Simulation summary

crystal & case & theory & remark & EB(Zn 2p3/2) − EB(substrate Zn 2p3/2) [eV] & initial-state contribution to the substrate-referenced zinc 2p3/2 binding-energy shift [eV] & final-state component of the Zn 2p3/2 CLS (referenced to the substrate line) [eV] \\
\hline
bare wurtzite ZnO(10-10) & surface Zn atom (bonded to 3 O, and to C of the adsorbate; 0.3 Å above the adsorbate-free surface's top heavy atom) beside the adsorbed product of the step InMe3 → InMe2* + Me*, coverage 0.75 per nm² & r²SCAN ΔSCF on r²SCAN+rVV10 geometries & its lab check passed, but had no case like this; the product may have lower forms & -0.27 & -0.04 & -0.23 \\